{"compound": "InGaZnO4", "space_group": "P2/m", "system": "Rh_Ga, ordered cation arrangement, net magnetization 2 μB (q = 0), 1 μB (q = -1)", "method": "r2SCAN meta-GGA", "remark": "one charge would lose its carrier to a band; from an extrapolated curve; such barriers missed their lab check, and real ones can be far lower", "Marcus activation energy for electron capture by the defect in charge state 0 [eV]": 0.41, "classical h⁺ capture barrier (CCD curve crossing, q_initial = -1) [eV]": 0.53, "ΔEb for h⁺ capture (Marcus), initial charge state -1 [eV]": 0.46}